DFT-r2SCAN gives hexagonal Cr4ZnC2As (space group P-6m2, hexagonal) a plasma frequency of 1.98 eV, a rms Fermi velocity of 2.41 ×10⁵ m/s, a resistivity times mean free path of 33.6 ×10⁻¹⁶ Ω m², a lowest plasma frequency of 0.37 eV, a highest plasma frequency of 2.41 eV and a resistivity times mean free path along best axis of 22.9 ×10⁻¹⁶ Ω m².
DFT-r2SCAN predicts that monoclinic PdPt5Cu6 (space group P2/m, monoclinic) has a plasma frequency of 6.03 eV, a rms Fermi velocity of 5.17 ×10⁵ m/s, a resistivity times mean free path of 8.43 ×10⁻¹⁶ Ω m², a lowest plasma frequency of 5.57 eV, a highest plasma frequency of 6.38 eV and a resistivity times mean free path along best axis of 7.36 ×10⁻¹⁶ Ω m².
DFT-r2SCAN gives cubic CaLaMgIn (space group F-43m, cubic) a plasma frequency of 2.88 eV, a rms Fermi velocity of 4.89 ×10⁵ m/s and a resistivity times mean free path of 30.7 ×10⁻¹⁶ Ω m².
r²SCAN+rVV10 predicts that monoclinic copper germanium telluride (space group Cc, monoclinic) has a plasma frequency of 0.86 eV, a rms Fermi velocity of 3.44 ×10⁵ m/s, a resistivity times mean free path of 238 ×10⁻¹⁶ Ω m², a lowest plasma frequency of 0.60 eV, a highest plasma frequency of 1.16 eV and a resistivity times mean free path along best axis of 138 ×10⁻¹⁶ Ω m².
DFT-r2SCAN gives cubic Cu2TiGa (space group Fm-3m, cubic) a plasma frequency of 4.88 eV, a rms Fermi velocity of 5.56 ×10⁵ m/s and a resistivity times mean free path of 11.5 ×10⁻¹⁶ Ω m².
DFT-r2SCAN predicts that rhombohedral Ag2GaBi (space group R-3m, rhombohedral) has a plasma frequency of 6.76 eV, a rms Fermi velocity of 10.4 ×10⁵ m/s, a resistivity times mean free path of 11.6 ×10⁻¹⁶ Ω m², a lowest plasma frequency of 6.62 eV, a highest plasma frequency of 7.05 eV and a resistivity times mean free path along best axis of 11.3 ×10⁻¹⁶ Ω m².
DFT-r2SCAN gives monoclinic TiTa2S4 (space group C2/m, monoclinic) a plasma frequency of 1.46 eV, a rms Fermi velocity of 1.87 ×10⁵ m/s, a resistivity times mean free path of 46.6 ×10⁻¹⁶ Ω m², a lowest plasma frequency of 0.97 eV, a highest plasma frequency of 1.69 eV and a resistivity times mean free path along best axis of 35.7 ×10⁻¹⁶ Ω m².
DFT-r2SCAN gives orthorhombic YZn (space group Cmcm, orthorhombic) a plasma frequency of 3.76 eV, a rms Fermi velocity of 3.84 ×10⁵ m/s, a resistivity times mean free path of 14.5 ×10⁻¹⁶ Ω m², a lowest plasma frequency of 2.91 eV, a highest plasma frequency of 4.49 eV and a resistivity times mean free path along best axis of 10.9 ×10⁻¹⁶ Ω m².